* gaseous BCl2(OMe), name: dichloro(methoxy)borane: ωB97X-D3(BJ) shortest B-Cl distance (center to ligand) 1.754 Å, longest B-Cl distance (center to ligand) 1.764 Å, B-O distance 1.336 Å, Cl-B-Cl angle 119 degrees, smallest Cl-B-O angle 119 degrees, largest Cl-B-O angle 122 degrees